First-principles data

crystal & symmetry & system & functional & work function [eV] \\
\hline
Bi₅Ga₂O₁₂ & C2/m & (112̄) surface & r²SCAN+rVV10 & 5.84 \\
Al5Se8 & F-43m & (100) surface & r²SCAN+rVV10 & 5.90 \\
Sc2SiSe & I41/amd & (100) surface & r²SCAN+rVV10 & 4.18 \\
PrNi₄B & P6/mmm & (101̄1) surface, no spin & RPBE & 3.37 \\
Hf₂ZnAl₃ & R3̄m & (011̄5) surface & r²SCAN & 4.09 \\
Co2FeGa & Fm-3m & (110) surface & r²SCAN & 4.69 \\
ZrZn₂Ga & P4/mmm & (113) surface & r²SCAN & 3.86 \\
BaVO₃ & Pm3̄m & (211) surface & r²SCAN & 3.38 \\
Tm3Mg2Al & P-3m1 & (11-20) surface & r²SCAN & 3.78 \\
Th₂Ag & I4/mcm & (332) surface & r²SCAN+rVV10 & 3.51 \\
Nb2NiSi2 & Immm & (121) surface, no spin & r²SCAN & 4.44 \\
Co₄OsAl & C2/m & (112̄) surface & r²SCAN & 4.90 \\